r2SCAN run on CsFeF4 (P4/mmm) finished: largest site-resolved magnetic moment = 3.94 μ_B, μ0M = 0.00 T, lowest energy among non-FM spin configurations, referenced to FM = -145 meV per magnetic atom
r2SCAN+rVV10 run on cerium zirconium antimonide (CeZr₃Sb) (P4/nmm) (remark: the magnetic order is undecided) finished: largest site-resolved magnetic moment = 1.26 μ_B, μ0M = 0.00 T, magnitude of the spin polarization at the Fermi level = 0.0 %, lowest energy among non-FM spin configurations, referenced to FM = -1 meV per magnetic atom
r2SCAN+rVV10 run on lithium vanadium selenide (LiVSe₂) (P6₃/mmc) (remark: the magnetic order is undecided) finished: largest site-resolved magnetic moment = 1.57 μ_B, μ0M = 0.00 T
r2SCAN run on L21 SnFeRh₂ finished: largest site-resolved magnetic moment = 3.37 μ_B, μ0M = 0.00 T, magnitude of the spin polarization at the Fermi level = 0.0 %, lowest energy among non-FM spin configurations, referenced to FM = -13 meV per magnetic atom [lab value: SnFeRh2 (phase not stated): saturation moment per atom 0.925 μB (4 K, in 66 kOe)]
r2SCAN+U run on CuCrO₄ (cupric chromate) (I-4) (remark: the magnetic order is undecided) finished: largest site-resolved magnetic moment = 0.63 μ_B, μ0M = 0.14 T, lowest energy among non-FM spin configurations, referenced to FM = 0.0 meV per magnetic atom
r2SCAN run on manganese nickel antimonide (Mn₃Ni₄Sb₃) (Imm2) finished: largest site-resolved magnetic moment = 3.91 μ_B, μ0M = 0.92 T, magnitude of the spin polarization at the Fermi level = 6 %, lowest energy among non-FM spin configurations, referenced to FM = 100 meV per magnetic atom
r2SCAN run on magnesium rhenium fluoride (MgReF₆) (R-3) (remark: the magnetic order is undecided) finished: largest site-resolved magnetic moment = 1.49 μ_B, μ0M = 0.33 T, lowest energy among non-FM spin configurations, referenced to FM = 0.0 meV per magnetic atom
r2SCAN run on Gd₂Cu₃ intermetallic (I4/mmm) finished: largest site-resolved magnetic moment = 7.11 μ_B, μ0M = 0.00 T, magnitude of the spin polarization at the Fermi level = 0.0 %, lowest energy among non-FM spin configurations, referenced to FM = -7 meV per magnetic atom
r2SCAN run on thorium cobalt phosphide (ThCo₂P₂) (I4/mmm) finished: largest site-resolved magnetic moment = 1.03 μ_B, μ0M = 0.00 T, magnitude of the spin polarization at the Fermi level = 0.0 %, lowest energy among non-FM spin configurations, referenced to FM = -13 meV per magnetic atom
r2SCAN run on SrTbAl4 (Imm2) (remark: 4f moments left out; the magnetic order is undecided) finished: largest site-resolved magnetic moment = 0.14 μ_B, μ0M = 0.05 T, magnitude of the spin polarization at the Fermi level = 1 %
r2SCAN run on YVSi (P4/nmm) finished: largest site-resolved magnetic moment = 0.21 μ_B, μ0M = 0.12 T, magnitude of the spin polarization at the Fermi level = 35 %, lowest energy among non-FM spin configurations, referenced to FM = 7 meV per magnetic atom
r2SCAN+U+rVV10 run on Cr₃O₂Cl₂ (C2/m) (remark: the magnetic order is undecided) finished: largest site-resolved magnetic moment = 3.06 μ_B, μ0M = 0.43 T, lowest energy among non-FM spin configurations, referenced to FM = -154 meV per magnetic atom
r2SCAN run on gadolinium copper silicide (GdCuSi) (P-6m2) finished: largest site-resolved magnetic moment = 7.15 μ_B, μ0M = 1.50 T, magnitude of the spin polarization at the Fermi level = 29 %, lowest energy among non-FM spin configurations, referenced to FM = 39 meV per magnetic atom [lab value: GdCuSi (AlB2 type, P6/mmm): saturation moment per atom 2.3 μB]
r2SCAN run on LaNbSi (P4/nmm) finished: largest site-resolved magnetic moment = 0.21 μ_B, magnitude of the spin polarization at the Fermi level = 42 %
r2SCAN run on Ni₄SiP (P4/mmm) (remark: the magnetic order is undecided) finished: largest site-resolved magnetic moment = 0.07 μ_B, μ0M = 0.04 T, magnitude of the spin polarization at the Fermi level = 2 %, lowest energy among non-FM spin configurations, referenced to FM = 0.0 meV per magnetic atom
r2SCAN run on Ru₄SiP (P4mm) (remark: the magnetic order is undecided) finished: largest site-resolved magnetic moment = 0.46 μ_B, μ0M = 0.00 T, magnitude of the spin polarization at the Fermi level = 0.0 %, lowest energy among non-FM spin configurations, referenced to FM = -2 meV per magnetic atom
r2SCAN run on Rh2TiTe4 (C2/m) finished: largest site-resolved magnetic moment = 1.11 μ_B, μ0M = 0.00 T, magnitude of the spin polarization at the Fermi level = 0.0 %, lowest energy among non-FM spin configurations, referenced to FM = -10 meV per magnetic atom
r2SCAN run on Gd3SnC (Pm-3m) finished: largest site-resolved magnetic moment = 7.02 μ_B, μ0M = 2.11 T, magnitude of the spin polarization at the Fermi level = 57 %, lowest energy among non-FM spin configurations, referenced to FM = 34 meV per magnetic atom
r2SCAN run on strontium manganese niobium oxide (Sr₂MnNbO₆) (I4/m) finished: largest site-resolved magnetic moment = 3.21 μ_B, μ0M = 0.00 T, lowest energy among non-FM spin configurations, referenced to FM = -11 meV per magnetic atom
r2SCAN run on EuGeF (R-3m) (remark: the magnetic order is undecided) finished: largest site-resolved magnetic moment = 6.72 μ_B, μ0M = 0.00 T, magnitude of the spin polarization at the Fermi level = 0.0 %, lowest energy among non-FM spin configurations, referenced to FM = -0.4 meV per magnetic atom
r2SCAN run on SrUN2 (R-3m) (remark: the magnetic order is undecided) finished: largest site-resolved magnetic moment = 1.41 μ_B, μ0M = 0.00 T, magnitude of the spin polarization at the Fermi level = 0.0 %
r2SCAN run on LaCoNi₂ intermetallic (R-3m) finished: largest site-resolved magnetic moment = 1.73 μ_B, μ0M = 0.34 T, magnitude of the spin polarization at the Fermi level = 30 %, lowest energy among non-FM spin configurations, referenced to FM = 60 meV per magnetic atom
r2SCAN run on CrRhSb (Pnma) finished: largest site-resolved magnetic moment = 3.69 μ_B, μ0M = 0.00 T, magnitude of the spin polarization at the Fermi level = 0.0 %, lowest energy among non-FM spin configurations, referenced to FM = -44.5 meV per magnetic atom
r2SCAN run on barium gadolinium lutetium oxide (Ba₃Gd₂Lu₂O₉) (R3) finished: largest site-resolved magnetic moment = 6.83 μ_B, μ0M = 0.00 T, lowest energy among non-FM spin configurations, referenced to FM = -4 meV per magnetic atom